Simulation summary

According to DFT (PBEsol), tetragonal nickel zinc germanide Ni2ZnGe (space group P4/mmm) has a lowest optical phonon frequency at Γ (imaginary shown as negative) of 81.33 cm⁻¹.